DFT results

According to RPBE ΔSCF on r2SCAN+rVV10 geometries, a surface Co atom (bonded to 7 Si, and to Cl of the adsorbate; 0.5 Å below the adsorbate-free surface's top heavy atom) beside reacted SiMeCl3 (split into CH3Cl2Si (on Co and Si) and Cl (on Co and Si)) on clean Si-Co-Si trilayer-terminated CoSi<sub>2</sub>(111) (θ = 0.91 nm⁻²) (remark: its lab check passed, but had no case like this; its calibration, in a metal, may not carry over; other products may be lower) has an E<sub>B</sub>(Co 2p3/2) (E<sub>F</sub> = 0, calibrated to one experimental line) of 778.34 eV.
According to PBEsol ΔSCF on r2SCAN+rVV10 geometries, a surface Co atom (bonded to 9 Co, and to C of the adsorbate; 0.1 Å above the adsorbate-free surface's top heavy atom; one of 5 alike) beside the adsorbed product of the step Ru(dmbd)(CO)3 → Ru(dmbd)(CO)2* + CO* (dmbd = 2,3-dimethylbutadiene) on bare Co(0001) (coverage 1.19 per nm²) (remark: its lab check passed, but had no case like this; its calibration, in a metal, may not carry over; the product may have lower forms; about the mean of a spin-split line) has an E<sub>B</sub>(Co 2p3/2) (E<sub>F</sub> = 0, calibrated to one experimental line) of 778.23 eV.